Computed values

Q: What does MS0 give for the neutral point defect B_i in BaZnIn3 [I4mm] (25-atom cell)?
A: The density of states within about 0.4 eV of the Fermi level is 0.324 states/eV per atom.

Task: estimate the r2SCAN result for Y10Sn3As3 [P-62m].
Answer: density of states within about 0.4 eV of the Fermi level 0.655 states/eV per atom

Task: estimate the PBEsol result for a neutral Si-on-Mo antisite in Mo2Si3C5 [Cm] (30-atom cell).
Answer: density of states within about 0.4 eV of the Fermi level 0.315 states/eV per atom

Task: estimate the HSEsol result for the point defect Mg_In (next to 1 Al, 5 In and 8 Pd) in Pd4In3Al [P4/mmm] (1 in 12).
Answer: density of states within about 0.4 eV of the Fermi level 0.236 states/eV per atom